DFT results

compound	symmetry	measured	theory	B_0 [GPa]
nickel vanadium oxide (Ni3V2O6)	P-1	-	r2SCAN+U	171
La-Co-Ni compound La12CoNi6	Im-3	-	DFT-r2SCAN	36
barium manganese zinc germanide (Ba2Mn3ZnGe4)	P4/nmm	-	DFT-r2SCAN	58
chromium iridium oxide (CrIrO5)	C2	-	DFT-r2SCAN	168
potassium manganese fluoride (KMn2F7)	Cmce	-	r2SCAN+U	45
vanadium tungsten boride (VWB2)	I41md	-	DFT-r2SCAN	327
Cr2NiGeO6	R3	-	DFT-r2SCAN	232
Mg2SbI	I-42d	-	r2SCAN+rVV10	27
CaCu2B2O6	I-42m	-	r2SCAN+U	90
barium niobium oxide (Ba5Nb5O14)	P2/m	-	DFT-r2SCAN	159
potassium iron oxide (K2Fe3O4)	Ibam	-	r2SCAN+U	44
fergusonite NbLaO4	C2/c	bulk modulus 111 GPa	DFT-r2SCAN	103